## MoMnRuZn in #216, on the lattice of MoMnFeZn
TM results
DOS near E_F (about ±0.2 eV): 0.741 states/eV per atom
average v_F: 2.487 10⁵ m/s
spin polarization near the Fermi level: -77.98 %
highest spin moment of any atom: 0.975 μ_B

## InAlNSb in #156
BEEF-vdW results
DOS near E_F (about ±0.2 eV): 0.213 states/eV per atom

## NpMn₂Ge₂ in #139
HSE06 results
remark: not the ground state
DOS near E_F (about ±0.2 eV): 0.274 states/eV per atom
spin polarization near the Fermi level: -22.65 %
highest spin moment of any atom: 4.087 μ_B

## Hf₃Sn in #63
optPBE-vdW results
DOS near E_F (about ±0.2 eV): 0.739 states/eV per atom